[r2SCAN] HfZnAl (Imma): formation energy = -0.44 eV per atom
[r2SCAN+rVV10] InClF2 (P42/mnm, No. 136): formation energy = -2.37 eV per atom